Task: estimate the PBEsol result for Co2NiAl (Fm-3m).
Answer: mass per unit volume 7.764 g/cm3, mean nearest-neighbour (NN) spacing 2.418 Å, unit-cell parameter a 5.584 Å and average distance from Co to its 8 nearest neighbors 2.418 Å

Q: What does r2SCAN give for monoclinic Mo$_2$NiPt (P2/m) (superlattice period 2 + 2)?
A: The mass per unit volume is 13.11 g/cm3, the mean nearest-neighbour (NN) spacing is 2.622 Å, the unit-cell parameter a is 4.829 Å, the cell length b is 2.686 Å, the unit-cell edge length c is 8.705 Å and the lattice angle β of the conventional cell is 90.69 deg.

Q: What does r2SCAN give for monoclinic Ca$_4$AgAuO$_6$ (C2/m) (superlattice period 2 + 2)?
A: The mass per unit volume is 5.658 g/cm3, the mean nearest-neighbour (NN) spacing is 2.203 Å, the unit-cell parameter a is 10.37 Å, the cell length b is 4.652 Å, the unit-cell edge length c is 13.89 Å and the lattice angle β of the conventional cell is 100.7 deg.

Q: What does PBEsol give for Mo2Fe3Co2Ni3 (Pm) (1 + 1 superlattice)?
A: The mass per unit volume is 9.526 g/cm3, the mean nearest-neighbour (NN) spacing is 2.481 Å, the unit-cell parameter a is 5.655 Å, the cell length b is 3.559 Å, the unit-cell edge length c is 5.659 Å and the lattice angle β of the conventional cell is 90.05 deg.